| Crystal | Space group | Method | Remark | ΔHf [eV/atom] | expt. |
|---|---|---|---|---|---|
| tetragonal In₅P₄As | I-4 | PET-OMat-S+D3(BJ) (machine-learned potential) | - | -0.2 | - |
| monoclinic TaHf₃Si₃Ge | Pm | rSCAN | doubtful: it includes the strain energy of another functional's geometry | -0.7 | - |
| rhombohedral Y₃GaN₄ | R-3m | DFT-r2SCAN | - | -1.5 | - |
| As2Sb2Se3Te3 | C2/m | MACE-MPA-0 (machine-learned potential) | - | -0.1 | - |
| hexagonal ScZnGe | P-62m | rSCAN | - | -0.6 | - |
| tetragonal RbLaSn₂O₆ | P4/mmm | DFT-PBE | - | -2.1 | - |
| tetragonal zirconium oxide sulfide (ZrOS) | I-4m2 | DFT-PBEsol | - | -2.0 | - |
| trigonal MgHgZnO₃ | P3m1 | DFT-PBEsol | - | -1.4 | - |
| CrTi2TaC4 | Cmmm | DFT-PBE | - | -0.6 | - |
| GeSiN2 | P3m1 | PET-OMat-S+D3(BJ) (machine-learned potential) | - | -0.6 | - |
| trigonal Cd₃HgSe₄ | P3m1 | DFT-PBEsol | - | -0.5 | - |
| tetragonal LiFeSb | P4/nmm | DFT-PBEsol | - | -0.2 | - |
| tetragonal HfCo₂Si₂ | I4/mmm | DFT-PBE | - | -0.8 | - |
| trigonal CoNi₂Si₆ | P-3m1 | DFT-r2SCAN | - | -0.4 | - |
| rhombohedral GaBAsP | R3m | PET-OMat-S (machine-learned potential) | doubtful: it includes the strain energy of another functional's geometry | -0.1 | - |
| monoclinic silver lanthanum double tungstate (LaAgW₂O₈) | C2/m | PW91 | doubtful: it includes the strain energy of another functional's geometry | -2.3 | - |
| orthorhombic KScHf₂O₆ | Amm2 | DFT-PBE | - | -3.1 | - |
| orthorhombic Pb₃SO₆ | Cmcm | rev-vdW-DF2 | - | -1.4 | Pb3SO6 (P21/m): formation enthalpy -334.4 kcal/mol, or -1.45 eV/atom (298 K) |
| monoclinic Ga₂AlAs₂Sb | Cm | DFT-PBE | - | -0.3 | - |
| In2AgCuCl8 | P-4 | DFT-PBE | - | -0.9 | - |
| orthorhombic GdTiB₃C | Pbam | PBE+U | - | -0.5 | - |
| fluorite-type PtGa₂ | - | MACE-MPA-0 (machine-learned potential) | - | -0.6 | - |
| BaPbSO6 | F-43m | DFT (LDA) | - | -1.5 | - |
| rutile NbO2 | P42/mnm | DFT-PBE | - | -2.6 | formation enthalpy -190.9 kcal/mol (tetragonal, TiO2 type, 298 K) |